Computed values

When Ca2Zn2SiGe in P-6m2, hexagonal is calculated with DFT (LDA), the DOS near EF (about ±0.2 eV) is 0.264 states/eV per atom.

When the (100) surface of Ir2NiO6 in P42/mnm, tetragonal (8.9 Å slab) is calculated with DFT-PBEsol, the DOS near EF (about ±0.2 eV) is 0.663 states/eV per atom, the degree of spin polarisation around EF is -7.95 % and the maximum spin magnetic moment on a single atom is 0.858 μ_B.

When the (010) surface of La6BiSe5 in C2/m, monoclinic (13.0 Å slab) is calculated with DFT-PBEsol, the DOS near EF (about ±0.2 eV) is 0.503 states/eV per atom.

When CaY5Ru4 in P4/mmm is calculated with rMS-RPBEl, the DOS near EF (about ±0.2 eV) is 0.602 states/eV per atom.

When a (110)-oriented film of NbPt2 (t ≈ 10 Å, outermost Nb atoms replaced with Hf) is calculated with hybrid DFT (HSE06), the DOS near EF (about ±0.2 eV) is 0.385 states/eV per atom.

When the (101) surface of ScMn2Ga4 in I4/mmm, tetragonal (4.0 Å slab) is calculated with DFT (r2SCAN), the DOS near EF (about ±0.2 eV) is 0.536 states/eV per atom, the degree of spin polarisation around EF is 8.05 % and the maximum spin magnetic moment on a single atom is 4.054 μ_B.

We ran hybrid DFT (HSE06) on the (010) surface of Zr2IrP in P21/m, monoclinic (3.8 Å slab) and found that its DOS near EF (about ±0.2 eV) is 0.561 states/eV per atom.

When the (100) surface of SrIr2In2 in P4/nmm, tetragonal (9.0 Å slab) is calculated with DFT-PBEsol, the DOS near EF (about ±0.2 eV) is 0.689 states/eV per atom.

We ran r²SCAN+SOC on the (0001) surface of ZrTi2Ni9 in R-3m, rhombohedral (6.2 Å slab) and found that its DOS near EF (about ±0.2 eV) is 0.917 states/eV per atom.

When the (001) surface of LaPdIn2 in Cmcm, orthorhombic (7.5 Å slab) is calculated with mBEEF, the DOS near EF (about ±0.2 eV) is 0.798 states/eV per atom.

We ran PBEsol+SOC on the (100) surface of ThCr2Si2-type GdIr2Si2 (4.0 Å slab) (remark: not the ground state) and found that its DOS near EF (about ±0.2 eV) is 0.857 states/eV per atom, its maximum spin magnetic moment on a single atom is 6.716 μ_B and its maximum magnitude of the site-projected orbital moment is 0.112 μ_B.

When Pd4AuSn in C2/m, monoclinic is calculated with OFR2, the DOS near EF (about ±0.2 eV) is 0.419 states/eV per atom.

We ran vdW-DF3-opt1 on the (110) surface of Ba2Zn in I4/mmm, tetragonal (14.3 Å slab) and found that its DOS near EF (about ±0.2 eV) is 1.169 states/eV per atom.

We ran r²SCAN+SOC on a sheet of HfNbSn2S8 in Pm (2 layers) and found that its DOS near EF (about ±0.2 eV) is 0.352 states/eV per atom.

We ran DFT (r2SCAN) on the (100) surface of AuAg2SiSe4 in I-42m, tetragonal (8.7 Å slab) and found that its DOS near EF (about ±0.2 eV) is 0.367 states/eV per atom.

When the (0001) surface of In2Se in P-3m1, trigonal (11.1 Å slab) is calculated with DFT (LDA), the DOS near EF (about ±0.2 eV) is 0.425 states/eV per atom.